DFT results

compound, symmetry, case, functional, D(E) averaged from about 0.2 eV below to about 0.2 eV above EF [states/eV per atom]
Sc2VN3, P-3m1, "(10-10) surface, 5.2 Å film", RPBE, 0.507